KNaSmTaO$_{5}$ (P4/nmm), K on the Na site, in the growth that favours it most
functional: r2SCAN with HSE06 band edges
remark: further charges may be stable
defect formation energy with E$_{F}$ halfway between the VBM and CBM: 0.62 eV

potassium orthostannate (P$\bar{1}$), Cl-on-O substitution, site 2i at 0.13 0.66 0.58, in the growth that favours it most
functional: r2SCAN with HSE06 band edges
defect formation energy with E$_{F}$ halfway between the VBM and CBM: 1.11 eV

YBi(PO4)2 (I-4m2), Pb on Bi's site, in the growth that favours it most
functional: r2SCAN with HSE06 band edges
defect formation energy with E$_{F}$ halfway between the VBM and CBM: -0.27 eV

GaAlSb2 (P-4m2), Sb on Al's site, in the growth that favours it most
functional: r2SCAN+rVV10 with HSE06 band edges
remark: further charges may be stable
defect formation energy with E$_{F}$ halfway between the VBM and CBM: 1.40 eV

Y$_{6}$WO$_{12}$ (R$\bar{3}$), W self-interstitial, in the growth that favours it most
functional: r2SCAN with HSE06 band edges
remark: further charges may be stable
defect formation energy with E$_{F}$ halfway between the VBM and CBM: 0.24 eV

Zn$_{4}$BeS$_{5}$ (I$\bar{4}$m2), Zn self-interstitial, in the growth that favours it most
functional: r2SCAN with HSE06 band edges
remark: further charges may be stable
defect formation energy with E$_{F}$ halfway between the VBM and CBM: 2.07 eV

AgBiF$_{4}$ (P4/mmm), H interstitial, in the growth that favours it most
functional: r2SCAN with HSE06 band edges
defect formation energy with E$_{F}$ halfway between the VBM and CBM: 1.25 eV

Ba$_{2}$Hf$_{3}$O$_{8}$ (C2/m), vanadium-on-Hf substitution, site 4h at 0 0.26 0.5, in the growth that favours it most
functional: r2SCAN with HSE06 band edges
defect formation energy with E$_{F}$ halfway between the VBM and CBM: 0.37 eV

Ba$_{2}$Bi$_{2}$O$_{7}$ (Imma), Mn-on-Bi substitution, site 4b at 0 0 0.5, in equilibrium with the phases into which the crystal would decompose
functional: r2SCAN with HSE06 band edges
remark: further charges may be stable
defect formation energy with E$_{F}$ halfway between the VBM and CBM: 2.02 eV

Ba$_{2}$GaNbO$_{6}$ (Fm$\bar{3}$m), F-on-O substitution, in the growth that favours it most
functional: r2SCAN with HSE06 band edges
remark: further charges may be stable
defect formation energy with E$_{F}$ halfway between the VBM and CBM: -0.18 eV

Ba$_{5}$Pt$_{2}$O$_{9}$ (P321), O self-interstitial, in the growth that favours it most
functional: r2SCAN with HSE06 band edges
remark: further charges may be stable
defect formation energy with E$_{F}$ halfway between the VBM and CBM: 0.66 eV

calcium ferrite-type strontium indate, In self-interstitial, in the growth that favours it most
functional: r2SCAN with HSE06 band edges
remark: further charges may be stable
defect formation energy with E$_{F}$ halfway between the VBM and CBM: 2.39 eV

spinel germanium nitride, Ge self-interstitial, in equilibrium with the phases into which the crystal would decompose
functional: r2SCAN with HSE06 band edges
remark: further charges may be stable
defect formation energy with E$_{F}$ halfway between the VBM and CBM: 6.52 eV

Mg3V2O8 (R-3m), Ni on Mg's site, in the growth that favours it most
functional: r2SCAN with HSE06 band edges
defect formation energy with E$_{F}$ halfway between the VBM and CBM: 0.08 eV

BaMgO$_{2}$ (Cmcm), Nd-on-Ba substitution, in the growth that favours it most
functional: r2SCAN with HSE06 band edges
remark: further charges may be stable
defect formation energy with E$_{F}$ halfway between the VBM and CBM: -0.51 eV

t-lanthanum niobate, Cl-on-O substitution, in the growth that favours it most
functional: r2SCAN with HSE06 band edges
remark: further charges may be stable
defect formation energy with E$_{F}$ halfway between the VBM and CBM: 0.74 eV

Hf$_{2}$ON$_{2}$ (I4/mmm), S-on-N substitution, in the growth that favours it most
functional: r2SCAN with HSE06 band edges
defect formation energy with E$_{F}$ halfway between the VBM and CBM: 2.72 eV

lithium triniobate (Cmcm), F-on-O substitution, site 4c at 0 0.92 0.25, in the growth that favours it most
functional: r2SCAN with HSE06 band edges
remark: further charges may be stable
defect formation energy with E$_{F}$ halfway between the VBM and CBM: -1.17 eV

tetragonal SrHfO3 (I4/mcm), Al on Hf's site, in the growth that favours it most
functional: r2SCAN with HSE06 band edges
remark: further charges may be stable; The perfect crystal gains by a distortion that a defect or a carrier set off in another calculation, so it is probably unstable at 0 K, and these numbers are for the undistorted form
defect formation energy with E$_{F}$ halfway between the VBM and CBM: -0.10 eV

ilmenite-type lithium niobate (R$\bar{3}$), Li on the Nb site, in the growth that favours it most
functional: r2SCAN with HSE06 band edges
remark: further charges may be stable
defect formation energy with E$_{F}$ halfway between the VBM and CBM: 4.08 eV

indium gallium zinc oxide (R3m), As-on-Zn substitution, in the growth that favours it most
functional: r2SCAN with HSE06 band edges
defect formation energy with E$_{F}$ halfway between the VBM and CBM: -1.38 eV

Sr$_{4}$SbAsO (I4mm), Se-on-As substitution, in the growth that favours it most
functional: r2SCAN+rVV10 with HSE06 band edges
remark: further charges may be stable
defect formation energy with E$_{F}$ halfway between the VBM and CBM: -0.19 eV

Hf$_{7}$TiO$_{16}$ (P1), Nb-on-Hf substitution, site 1a at 0.48 0.48 0.5, in the growth that favours it most
functional: r2SCAN with HSE06 band edges
remark: further charges may be stable
defect formation energy with E$_{F}$ halfway between the VBM and CBM: -1.02 eV

MgCd$_{2}$Te$_{3}$ (Cc), Cd self-interstitial, in the growth that favours it most
functional: r2SCAN+rVV10 with HSE06 band edges
remark: further charges may be stable
defect formation energy with E$_{F}$ halfway between the VBM and CBM: 1.06 eV